## low-density a-InGaZnO4 (5.24 g/cm³) with interstitial Cl, where the charge -1 state is a chloride ion with Cl bound to one Zn at 2.47 Å and one In at 2.68 Å, Fermi energy at the conduction band edge, relative to half a Cl2 molecule
HSE06 results
remark: a learned potential made the glass; not checked against measurements; one site in one model
formation energy at charge -1: -1.27 eV

## SiMe3(NMe2) adsorbed on bare monoclinic HfO2(-111), not dissociated, surface concentration 0.76E14 cm-2
r2SCAN+rVV10 results
shortest N-Hf bond length between adsorbate and surface: 2.51 Å
largest Si-N bond length change, adsorbed minus free molecule: 0.080 Å
largest C-N bond length change, adsorbed minus free molecule: 0.040 Å
largest Si-C bond length change, adsorbed minus free molecule: -0.010 Å

## α-cristobalite SiO2(101) at a single-silanol coverage of 4.9 groups/nm², etch step (*O)3Si(NH2) + H2O(g) → (*O)2Si(NH2)(OH) + *OH (H2O breaking the Si-O back bond), periodic slab with a lateral area of 1.63 nm²
transition-state theory on rev-vdW-DF2//r2SCAN+rVV10 results
remark: r2SCAN+rVV10 missed its lab check on barriers
log₁₀ of the barrier-crossing rate (s⁻¹ per free site) from the gas phase at 25 °C and 1 Torr: -16.6
log₁₀ of the barrier-crossing rate (s⁻¹ per free site) from the gas phase at 250 °C and 1 Torr: -8.8
log₁₀ of the barrier-crossing rate (s⁻¹ per free site) from the gas phase at 600 °C and 1 Torr: -4.6
log₁₀ of the surface reaction rate constant k (s⁻¹) from the adsorbed state at 25 °C: -13.9
log₁₀ of the surface reaction rate constant k (s⁻¹) from the adsorbed state at 250 °C: -2.9
log₁₀ of the surface reaction rate constant k (s⁻¹) from the adsorbed state at 600 °C: 3.0

## (OH + H)/Si(100)-(2×1) with one pair on every dimer and all pairs oriented alike along the row, gain peak (mostly the rock of CH3 bonded to N) in the infrared difference spectrum (after less before, reacting groups only, field normal to the surface, 20 cm-1 line width) of the step O-H* + Hf(NEtMe)4 → O-Hf(NEtMe)3* + HNEtMe, lateral cell size 1.2 nm²
r2SCAN+rVV10 results
remark: not checked against measurements; this method's intensities are noisy on Si and Ge, and weak ones by twofold or more; the product may have lower forms
IR intensity gain per cell, expressed as a single line of equal peak height: 19 km/mol

## one Au atom on free-standing monolayer 1H-MoSe2 with one Se vacancy in the upper face, where it lands from below
r2SCAN+rVV10 results
remark: this method missed its lab check
atom height above the monolayer mid-plane: -3.73 Å

## pristine (110) facet of W, ordered monolayer of the carboxylic acid C3H6O2 (R-COOH → RCOO* + ½ H2, R = ethyl), areal density 3.54 nm⁻², 1-molecule supercell
optB88-vdW on rev-vdW-DF2 geometries results
remark: not checked against measurements; noisy by about 0.05 eV
bare-substrate work function: 5.05 eV

## tBuNH2 adsorbed on bare TiN(100), coverage 0.86 per nm², intact
vdW-DF2 results
remark: the same calculation in r2SCAN+rVV10 missed its lab check
ΔE_ads (negative means binding): -0.96 eV

## wurtzite Al0.75Sc0.25N doped with Zr (6.25% of cation sites), charge-compensated by cation vacancies (2.08% of cation sites), (0001) film, biaxial strain ε = +1%, one quasi-random cation arrangement in an Al32Sc12Zr3N48 cell
LDA results
remark: the same calculation in r2SCAN+rVV10 missed its lab check
electromechanical coupling coefficient k_t²: 30.5 %